Simulation summary

| formula | space group | method | formation energy from the elements [eV/atom] |
|---|---|---|---|
| Ti₆N | P-31m, trigonal | SCAN | -0.63 |
| NaAlVO₄ | I-4, tetragonal | DFT-HSE06 | -2.60 |
| ZnYPd₂ | P4/mmm, tetragonal | DFT-r2SCAN | -0.71 |
| Sc₃GaSe₄Te₂ | C2, monoclinic | DFT-r2SCAN | -1.37 |